Computed values

Calculations on an isolated [111] wire in vacuum, 0.63 nm in diameter, of titanium nitride in Fm-3m, No. 225 (24-atom Ti12N12 repeat unit) with DFT (r2SCAN) (remark: magnetic here, unlike the bulk, perhaps spuriously; another spin state competes) yield a lowest atomic magnetic moment (negative if opposed to the largest) of -0.30 μB and a net sum of the atomic magnetic moments (per 24-atom cell) of 0.52 μB.